Ba6NiAg2 (space group P21/c)
functional: r2SCAN+rVV10
crystal density: 4.75 g/cm3
E_compound − E_competing phases: 34 meV per atom
cohesive energy: 2.81 eV atom⁻¹
density of states at the Fermi level: 0.74 per eV per atom

Fe5Ga2Si (space group R-3m)
functional: DFT (PBEsol)
crystal density: 8.42 g/cm3
E_compound − E_competing phases: 57 meV per atom
density of states at the Fermi level: 0.97 per eV per atom